Simulation summary

PET-OMat-S (machine-learned potential) gives ordered Na0.5Li0.5BaSb in P-62m a Voigt–Reuss–Hill shear modulus of 12.87 GPa, a Hill-averaged Young's modulus of 33.40 GPa, a C11 of 36.72 GPa, a C12 of 23.84 GPa, a C13 of 18.22 GPa and a C33 of 55.97 GPa.

r²SCAN+rVV10 predicts that InAs in Pa-3 has a Voigt–Reuss–Hill shear modulus of 31.22 GPa, a Hill-averaged Young's modulus of 79.65 GPa, a C11 of 99.99 GPa, a C12 of 38.79 GPa, a C44 of 31.63 GPa and a Poisson's ratio (Voigt–Reuss–Hill average) of 0.276. In the lab, InAs (F-43m) shows a shear modulus of 30.5 GPa (isotropic average), a Young's modulus of 74 GPa and a Poisson's ratio of 0.3.

PET-OMat-S (machine-learned potential) gives TaNbV2N4 in Pm a Voigt–Reuss–Hill shear modulus of 225.8 GPa and a Hill-averaged Young's modulus of 551.6 GPa.

PET-OMAD-S (machine-learned potential) gives wurtzite GaAs in P63mc a Voigt–Reuss–Hill shear modulus of 36.73 GPa, a Hill-averaged Young's modulus of 92.73 GPa, a C11 of 118.2 GPa, a C12 of 47.29 GPa, a C13 of 27.87 GPa and a C33 of 142.7 GPa. Measurements on GaAs (F-43m) find a Young's modulus of 117 GPa. Measurements on GaAs (phase not stated) find a shear modulus of 46.6 GPa (isotropic average).

DFT-PBE gives zinc-blende AlN a Voigt–Reuss–Hill shear modulus of 120.7 GPa, a Hill-averaged Young's modulus of 299.9 GPa, a C11 of 282.8 GPa, a C12 of 149.6 GPa and a C44 of 179.6 GPa. When AlN (P63mc) is measured, the shear modulus is 126 GPa (ceramic, hot-pressed). When AlN (hexagonal, P63mc) is measured, the Young's modulus is 350 GPa (ceramic).

DFT-PBE predicts that TaAlO4 in Cmmm has a Voigt–Reuss–Hill shear modulus of 120.1 GPa and a Hill-averaged Young's modulus of 302.8 GPa.

MACE-MPA-0 (machine-learned potential) predicts that MgZnAl4O8 in F-43m has a Voigt–Reuss–Hill shear modulus of 98.85 GPa, a Hill-averaged Young's modulus of 253.1 GPa, a C11 of 275.6 GPa, a C12 of 150.1 GPa, a C44 of 134.1 GPa and a Poisson's ratio (Voigt–Reuss–Hill average) of 0.280.

PET-OMat-S (machine-learned potential) gives ordered Hg0.5Mg0.5S in P3m1 a Voigt–Reuss–Hill shear modulus of 18.15 GPa, a Hill-averaged Young's modulus of 48.86 GPa, a C11 of 78.43 GPa, a C12 of 45.08 GPa, a C13 of 35.69 GPa and a C33 of 85.94 GPa.

DFT-PBE predicts that ordered Ga0.5Al0.5As0.5Sb0.5 in R3m has a Voigt–Reuss–Hill shear modulus of 31.34 GPa, a Hill-averaged Young's modulus of 78.34 GPa, a C11 of 95.97 GPa, a C12 of 31.16 GPa, a C13 of 26.33 GPa and a C33 of 110.2 GPa.

DFT-PBEsol predicts that gamma-Ge3N4 in Fd-3m has a Voigt–Reuss–Hill shear modulus of 168.2 GPa and a Hill-averaged Young's modulus of 407.3 GPa. In experiments on it, the shear modulus is 141 GPa (γ, spinel, nanoindentation).

DFT-r2SCAN gives Ga4PAs3 in Pmm2 a Voigt–Reuss–Hill shear modulus of 50.78 GPa, a Hill-averaged Young's modulus of 124.8 GPa, a Poisson's ratio (Voigt–Reuss–Hill average) of 0.228, a Vickers hardness HV from an empirical formula of 7.668 GPa and a polycrystalline longitudinal elastic wave velocity vl of 5.360 km s⁻¹.

DFT-PBEsol predicts that MgNaSb in P4/nmm has a Voigt–Reuss–Hill shear modulus of 16.26 GPa, a Hill-averaged Young's modulus of 41.04 GPa, a C11 of 64.67 GPa, a C12 of 6.51 GPa and a C13 of 15.73 GPa.

PET-OMAD-S (machine-learned potential) predicts that GaIn5As6 in P31m has a Voigt–Reuss–Hill shear modulus of 25.48 GPa, a Hill-averaged Young's modulus of 66.09 GPa, a C11 of 90.18 GPa, a C12 of 41.54 GPa, a C13 of 29.69 GPa and a C33 of 105.8 GPa.

PET-OMat-S (machine-learned potential) predicts that AlGa5As6 in Cm has a Voigt–Reuss–Hill shear modulus of 38.36 GPa, a Hill-averaged Young's modulus of 94.80 GPa, a Poisson's ratio (Voigt–Reuss–Hill average) of 0.236, a Vickers hardness HV from an empirical formula of 5.792 GPa, a polycrystalline longitudinal elastic wave velocity vl of 4.806 km s⁻¹ and an isotropic aggregate VS of 2.825 km s⁻¹.

PET-OMat-S (machine-learned potential) gives Rb4CrPtF12 in R-3m a Voigt–Reuss–Hill shear modulus of 6.37 GPa, a Hill-averaged Young's modulus of 16.83 GPa, a C11 of 24.49 GPa, a C12 of 11.56 GPa, a C13 of 10.95 GPa and a C33 of 24.85 GPa.

PET-OMAD-S (machine-learned potential) gives ordered MgI0.25Br1.75 in Cm a Voigt–Reuss–Hill shear modulus of 17.73 GPa, a Hill-averaged Young's modulus of 43.93 GPa, a Poisson's ratio (Voigt–Reuss–Hill average) of 0.239, a polycrystalline longitudinal elastic wave velocity vl of 3.570 km s⁻¹, an isotropic aggregate VS of 2.091 km s⁻¹ and a Debye temperature from elastic constants of 230.9 K.